Computed values

Si(100)-(2×1), with one H on each dimer atom, then modified (H replaced by Cl: 1.7 per nm²), recoil ejection of SiCl from the surface, kick along the outward normal to the group SiCl as a whole, which has 3 Si-Si bonds to the surface and whose Si lies 1.95 Å below the highest atom, 1.18 nm² cell at 0 K
functional: r2SCAN
mean length of its Si-Si bonds to the surface (before the kick): 2.37 Å
Si-Cl bond length within the group (before the kick): 2.08 Å
total Bader charge of the group (before the kick): -0.13 e